Formula & Symmetry & Case & Functional & Substitution energy [eV] \\
\hline
Rb2KCoH6 & Fm-3m & Ca substituting for Rb, 1 in 8 & r2SCAN & 0.6 \\
Zr$_3$AlC$_2$ MAX phase & - & substitutional indium on the aluminum site, substituted fraction x = 1/6 & SevenNet-l3i5 (machine-learned potential) & -0.2 \\